According to PBEsol, Mn occupying an Al site at the coincidence-site-lattice Σ5 (310)[001] symmetric tilt boundary in θ-CuAl2 (0.91 nm² per solute atom) (remark: not checked against measurements) has a segregation energy at the most stable site, relative to a substitutional site in bulk CuAl2 (negative = favorable segregation) of -0.33 eV.